First-principles data

tantalum (Im-3m), suspended (111)-oriented film, 2.96 nm in thickness,, 31-layer slab by PBEsol on rescaled r2SCAN geometries (remark: functionals differ widely on its moments) -> largest atomic moment, m_max 0.00 μ_B
Al2O3 (R-3c), cleavage through a sheet of interstitial H in the (01-12) plane, corundum-type structure, 2.05 H per nm² or 1 per 2 primitive cells of the plane, neutral cell, cut between atomic planes 1.35 Å apart, with O outermost on both sides by r²SCAN -> maximum atomic moment m_max at a rigid cleavage opening of 2.2 Å 0.28 μ_B, maximum local magnetic moment at large rigid separation 0.28 μ_B
Al3Ir (P6_3/mmc), suspended 0.45 nm diameter [0001]-oriented nanowire, modeled as a periodic Al6Ir2 cell of 8 atoms by r²SCAN (remark: partly reconstructed from the ideal cut; magnetic here, unlike the bulk, perhaps spuriously; another spin state competes) -> largest atomic moment, m_max 0.07 μ_B, algebraically smallest magnetic moment on any atom (largest moment defined as positive) 0.01 μ_B, sum of local magnetic moments per 8-atom cell 0.20 μ_B
NbAs (I41md), free-standing 1.13 nm thick (112) film, 10 atomic layers, unlike faces with the top one Nb-terminated, with 3.2 F atoms/nm² adsorbed in an ordered layer on the top face by r²SCAN (remark: magnetic here, unlike the bulk, perhaps spuriously; functionals differ widely on its moments) -> largest atomic moment, m_max 0.74 μ_B, algebraically smallest magnetic moment on any atom (largest moment defined as positive) -0.03 μ_B, sum of local magnetic moments per 21-atom cell 2.44 μ_B
zirconium nitride (Fm-3m), suspended (100)-oriented film, 0.23 nm in thickness,, 1-atomic-layer slab by PBEsol on rescaled r2SCAN geometries (remark: functionals differ widely on its moments) -> largest atomic moment, m_max 0.00 μ_B
titanium trialuminide (I4/mmm), suspended 0.47 nm diameter [110]-oriented nanowire, tI8 D0₂₂ lattice, 6 atoms per period along the axis, as Al4Ti2 by r²SCAN (remark: partly reconstructed from the ideal cut; magnetic here, unlike the bulk, perhaps spuriously; another spin state competes) -> largest atomic moment, m_max 1.35 μ_B, algebraically smallest magnetic moment on any atom (largest moment defined as positive) -0.02 μ_B, sum of local magnetic moments per 6-atom cell 2.74 μ_B
trimolybdenum silicide (Pm-3n), suspended 0.64 nm diameter [110]-oriented nanowire, modeled as a periodic Mo11Si4 cell of 15 atoms by r²SCAN (remark: magnetic here, unlike the bulk, perhaps spuriously; functionals differ widely on its moments; its moments gain little, and may vanish with more k-points) -> largest atomic moment, m_max 0.22 μ_B, algebraically smallest magnetic moment on any atom (largest moment defined as positive) -0.13 μ_B, sum of local magnetic moments per 15-atom cell 0.17 μ_B
TaC (Fm-3m), free-standing 0.79 nm diameter [110] nanowire, 14 atoms per repeat, as Ta7C7 by RPBE on rescaled r2SCAN geometries (remark: functionals differ widely on its moments) -> largest atomic moment, m_max 0.27 μ_B, algebraically smallest magnetic moment on any atom (largest moment defined as positive) -0.01 μ_B, sum of local magnetic moments per 14-atom cell 0.72 μ_B
Ni2Si (Pnma), free-standing 1.05 nm diameter [010] nanowire, 30 atoms per repeat, as Ni20Si10 by RPBE on rescaled r2SCAN geometries (remark: functionals differ widely on its moments; its moments gain little, and may vanish with more k-points) -> largest atomic moment, m_max 0.00 μ_B
cobalt (P6_3/mmc), suspended (11-20)-oriented film, 1.84 nm in thickness,, 15-layer slab by RPBE on rescaled PBEsol geometries (remark: a lower magnetic state may have been missed) -> largest atomic moment, m_max 1.91 μ_B, algebraically smallest magnetic moment on any atom (largest moment defined as positive) 1.64 μ_B, sum of local magnetic moments per 30-atom cell 50.78 μ_B
zinc selenide (F-43m), (111) cleavage, complementary Zn- and Se-terminated surfaces, initial interplanar distance 2.45 Å at the cleavage plane by r²SCAN (remark: may depend on the slab's thickness) -> maximum local magnetic moment at large rigid separation 0.09 μ_B
aluminum nitride (P6_3mc), brittle cleavage along a (10-10) sheet of Mn solutes occupying Al lattice sites, wurtzite phase, Mn areal density 1.62 nm⁻², i.e. 1 per 4 in-plane primitive cells, no net charge, cleavage between atomic layers separated by 1.79 Å, mixed Al/N termination on each side by r²SCAN -> maximum atomic moment m_max at a rigid cleavage opening of 0.25 Å 3.57 μ_B, maximum atomic moment m_max at a rigid cleavage opening of 0.45 Å 3.61 μ_B, maximum atomic moment m_max at a rigid cleavage opening of 0.65 Å 3.63 μ_B, maximum atomic moment m_max at a rigid cleavage opening of 0.9 Å 3.65 μ_B, maximum atomic moment m_max at a rigid cleavage opening of 1.4 Å 3.67 μ_B, maximum atomic moment m_max at a rigid cleavage opening of 2.2 Å 3.68 μ_B
titanium nitride (Fm-3m), suspended 1.58 nm diameter [110]-oriented nanowire, modeled as a periodic Ti31N31 cell of 62 atoms by RPBE on rescaled r2SCAN geometries -> largest atomic moment, m_max 0.53 μ_B, algebraically smallest magnetic moment on any atom (largest moment defined as positive) -0.45 μ_B, sum of local magnetic moments per 62-atom cell 0.63 μ_B
rhodium (Fm-3m), brittle cleavage along a (111) sheet of Cd solutes occupying Rh lattice sites, Cd areal density 4.0 nm⁻², i.e. 1 per 4 in-plane primitive cells, uncharged cell, interlayer spacing 2.19 Å at the cut by r²SCAN (remark: r2SCAN probably overstates the clean faces' magnetism) -> maximum atomic moment m_max at a rigid cleavage opening of 2.2 Å 0.47 μ_B, maximum local magnetic moment at large rigid separation 0.47 μ_B
niobium disilicide (P6_222), suspended 1.18 nm diameter [2-1-10]-oriented nanowire, modeled as a periodic Nb12Si24 cell of 36 atoms by r²SCAN (remark: partly reconstructed from the ideal cut; magnetic here, unlike the bulk, perhaps spuriously; functionals differ widely on its moments; its moments gain little, and may vanish with more k-points) -> largest atomic moment, m_max 0.23 μ_B, algebraically smallest magnetic moment on any atom (largest moment defined as positive) -0.07 μ_B, sum of local magnetic moments per 36-atom cell 0.18 μ_B
tantalum nitride (Fm-3m), suspended (110)-oriented film, 1.87 nm in thickness,, 12-layer slab by RPBE on rescaled r2SCAN geometries -> largest atomic moment, m_max 0.29 μ_B, algebraically smallest magnetic moment on any atom (largest moment defined as positive) -0.01 μ_B, sum of local magnetic moments per 24-atom cell 0.65 μ_B